Simulation summary

crystal	space group	case	method	shortest interatomic distance to Nb at the core in charge state 0 [Å]	net atomic charge of Nb at the dislocation core from Löwdin population analysis, charge state 0 [e]	Hirshfeld magnetic moment of Nb at the dislocation core in charge state 0 [Bohr magnetons]	lowest-energy site to core center distance (q = 0) [Å]	excess Voronoi volume, in the undecorated dislocation core, of the lowest-energy site for defect charge 0 [%]
Si (elemental silicon)	Fd-3m	niobium replacing silicon at the Shockley partial of 90° character, Burgers vector 1/6⟨112⟩, line along ⟨110⟩, glide plane (111), core structure: glide set, with the single-period reconstruction, one defect per 15.4 Å of line	r²SCAN	2.53	0.39	0.53	0.9	-1.2